Crystal, Symmetry, Theory, Volume [Å^3/atom]
TaNb2Se6H3, Cm, SCAN+rVV10, 17.0
SnSr4Te5, I4/mmm, PBEsol, 35.2